DFT results

With r2SCAN, we obtain for an O atom (bonded to 1 Ga and 2 Zn; 2.92 Å from the defect) at interstitial H (charge +1; as a hydroxyl; nearest metals Zn at 2.4 Å, Ga at 2.5 Å, Zn at 2.7 Å, Zn at 3.3 Å and Zn at 3.3 Å) in low-density amorphous InGaZnO₄ (4.75 g/cm³) (remark: not checked against measurements; a learned potential made the glass; includes a lasting rearrangement of the glass; without the cell's charged background, about 0.2 eV higher per unit of positive charge; with the core hole its sign may differ) a ΔE_B(O 1s, initial state) with respect to the pristine-film O average of -0.51 eV and an O 1s BE shift (initial state only, same atom, defective minus pristine) of 0.17 eV.